Computed values

Formula  Space group  Case  Theory  Remark  Result
Ta₂Ni₃Ge(101̄0) surface  P6₃/mmc, hexagonal  12.6 Å thick film  PBEsol  -  work function 4.5 eV
Zr2Pt2AlBi  Fdd2  Ag substituting for Pt, 1 in 8  r2SCAN  -  energy of substitution 3.5 eV
SrNi₂ZnF₈  Cmmm, orthorhombic  sulfur-on-fluorine substitution (next to 2 Ni and 1 Zn), 1 of 32 replaced  HSE06  doubtful: two programs disagree under PBEsol  calculated largest energy gap near the Fermi level 2.947 eV; calculated energy gap between occupied and unoccupied states 2.947 eV
Ni₂SnSb  P6̄m2, hexagonal  -  AM05  -  N(E) within ~0.4 eV of E_F 0.505 states/eV per atom
Li3TaNb2Co3Al3  Imm2  -  r2SCAN+rVV10  -  E_form -0.3 eV per atom
LaYPd₂In₄(010) surface  Amm2, orthorhombic  6.8 Å thick film  r2SCAN+D3(BJ)-ATM  doubtful: it includes the strain energy of another functional's geometry  surface energy σ 1.3 J/m2
IrBiP  P2₁/c, monoclinic  -  HSE06  -  calculated bandgap energy 0.4 eV
Mn₂FePtNiPd₇  Cm, monoclinic  -  r2SCAN+rVV10  -  N(E) within ~0.4 eV of E_F 0.613 states/eV per atom; spin polarisation of the electronic states near the Fermi level -34.31 %; largest local spin magnetic moment μ_spin 4.169 μ_B
GeSi₂  Amm2, orthorhombic  neutral germanium monovacancy (next to 1 Ge and 3 Si), Ge-rich environment, 36 atoms per supercell  LAK  doubtful: it includes the strain energy of another functional's geometry  E_f 4.1 eV
filled skutterudite BaPt₄Ge₁₂  -  palladium-on-platinum substitution, 1 of 8 replaced  r2SCAN  -  energy of substitution 0.6 eV
Hf₃TiMo₄N₄  I4mm, tetragonal  -  r2SCAN  -  E_form -1.2 eV per atom
WAs2  Cmc21  (010) surface, 11.7 Å film  HSE06  -  N(E) within ~0.2 eV of E_F 0.235 states/eV per atom
In₅Bi₂Te  Fmm2, orthorhombic  neutral tellurium monovacancy, 32-atom host supercell  r2SCAN  -  N(E) within ~0.4 eV of E_F 0.456 states/eV per atom
AsSe₂  C2/m, monoclinic  two-dimensional crystal, layer number N = 1  rVV10  -  average electron effective mass 0.34 mₑ
ThIrBi(110) surface  F4̄3m, cubic  9.6 Å thick film  r2SCAN  -  calculated bandgap energy 0.1 eV
BaHfS₃ (barium hafnium sulfide)  Cmmm, orthorhombic  iodine-on-sulfur substitution (6-fold site), 1 of 18 replaced  HSE06  -  energy of substitution 1.5 eV